Simulation summary

HSE06-D3(BJ)//r²SCAN+rVV10 predicts that the etch step Cl2(g) → Cl (on a further Si) + Cl (on its neighbour Si), with the surface's Si-Si and Si-Si and Si-H parted (the first reaction of Cl2 near the Si-Si back bond of (*Si)3SiH) on (111) surface of silicon with one H atop every top-layer Si atom (1.15 nm² surface cell) (remark: not checked against measurements) has an adsorption energy before reaction (negative if bound) of -0.24 eV and a reaction energy (from the separated reactants to the product) of -1.01 eV.
rev-vdW-DF2//r²SCAN+rVV10 predicts that the etch step (*O)3SiF + HF(g) → (*O)2SiF2 + *OH (HF breaking the Si-O back bond) on a-SiO2 surface, OH coverage 4.1 nm⁻² (bonded neighbors of one Si in the initial state: F (1.59 Å), O (1.60 Å), O (1.63 Å), O (1.63 Å), lateral cell area 1.45 nm²) (remark: not checked against measurements; one patch of a glass that a learned potential made; one site of one small amorphous model; the reference surface relaxed to a lower form; the surface is metastable, as it has a lower form) has an adsorption energy before reaction (negative if bound) of -0.56 eV, a reaction energy (from the separated reactants to the product) of -1.02 eV and a reaction energy (from the separated reactants to the product, at the best site found) of -1.53 eV.